{"compound": "H-passivated 4H-SiC(0001) surface with bilayer steps", "system": "reaction SiH2(g) + H* → SiH3* (insertion in a surface bond) at a surface C atom at a step's edge, 2.62 nm² surface cell", "method": "r2SCAN+rVV10", "d(Si-C) of the new bond, product [Å]": 1.91, "d(Si-H) of the new bond, product [Å]": 1.47}